Task: estimate the r²SCAN+rVV10 with HSE06 band edges result for an orthorhombic NiGe(001)/stannite Ag<sub>2</sub>ZnSnS<sub>4</sub>(001) stack (remark: this method failed a lab check: a barrier's change between two metals on one substrate).
Answer: electron barrier 0.174 eV and hole barrier 1.15 eV

Task: estimate the HSE06 + SOC result for In0.1875Al0.125Ga0.6875As/GaAs0.9375P0.0625 on GaAs(001).
Answer: electron barrier from the first layer into the second 0.0912 eV, hole barrier from the first layer into the second 0.0337 eV, theoretical first layer's gap 1.23 eV and theoretical second layer's gap 1.35 eV

Q: What does r²SCAN+rVV10 give for Pnma Ni2Si(101) on I-42d CuInSe2(110) (remark: this method failed a lab check: work of separation)?
A: The work of separation is 1.55 J/m².

Task: estimate the r²SCAN+rVV10 result for cubic AlAs(110) on cubic Si(110).
Answer: work of separation 2.56 J/m², shortest distance across 2.37 Å and interface dipole -0.519 eV

Q: What does r²SCAN+rVV10 with HSE06 band edges give for a monoclinic Pt<sub>3</sub>Si(110)/rhombohedral ScCl<sub>3</sub>(0001) stack (remark: this method failed a lab check: a barrier's change between two metals on one substrate)?
A: The electron barrier is 1.21 eV and the hole barrier is 3.95 eV.

Task: estimate the r²SCAN+rVV10 result for F-43m ZnS(110) on Pnnm RuAs2(001), fit 2.
Answer: work of separation 1.01 J/m², shortest distance across 2.31 Å and interface dipole 0.409 eV

Task: estimate the r²SCAN+rVV10 with HSE06 band edges result for a rhombohedral NaErS<sub>2</sub>(10-14)/cubic SrTiO<sub>3</sub>(100) heterostructure (remark: 4f levels left out).
Answer: valence offset (film less substrate) 1.76 eV and conduction offset (film less substrate) 1.56 eV

Task: estimate the r²SCAN+rVV10 with HSE06 band edges result for an α-Ta(110)/rhombohedral CuFeO<sub>2</sub>(11-20) stack (remark: this method failed a lab check: a barrier's change between two metals on one substrate).
Answer: electron barrier 0.690 eV and hole barrier 1.03 eV

Q: What does r²SCAN+rVV10 give for TiSi<sub>2</sub>(001) (Fddd) on InSe(0001) (P-6m2)?
A: The shortest distance across is 2.79 Å and the interface dipole is -0.625 eV.

Q: What does r²SCAN+rVV10 give for cubic Ti<sub>2</sub>C(100) on NaCl-type HoS(100)?
A: The work of separation is 1.57 J/m², the shortest distance across is 2.41 Å and the contact potential is 1.52 eV.

Task: estimate the r²SCAN+rVV10 result for 1L-SnSe<sub>2</sub>/1L-ZrNCl.
Answer: binding energy 12.1 meV/Å², spacing 3.46 Å and interface dipole 0.0560 eV

Q: What does r²SCAN+rVV10 with HSE06 band edges give for a rhombohedral ScCl<sub>3</sub>(0001)/hexagonal WSe<sub>2</sub>(0001) heterostructure?
A: The valence offset (film less substrate) is -3.85 eV and the conduction offset (film less substrate) is -0.114 eV.

Q: What does r²SCAN+rVV10 give for Fm-3m LaS(100) on Fm-3m MgO(100), fit 2?
A: The shortest distance across is 2.68 Å and the interface dipole is 0.179 eV.

Task: estimate the r²SCAN+rVV10 result for trigonal CaMg<sub>2</sub>Sb<sub>2</sub>(10-11) on monoclinic Nb<sub>2</sub>O<sub>5</sub>(100).
Answer: work of separation 0.987 J/m², shortest distance across 2.05 Å and interface dipole -0.951 eV

Q: What does r²SCAN+rVV10 give for face-centered cubic Ag(111) on orthorhombic Ag<sub>3</sub>Sn(100)?
A: The work of separation is 2.10 J/m², the shortest distance across is 2.89 Å and the contact potential is -0.270 eV.

Q: What does r2SCAN give for MgCdZn2S4 in I-4?
A: The theoretical band gap is 2.63 eV.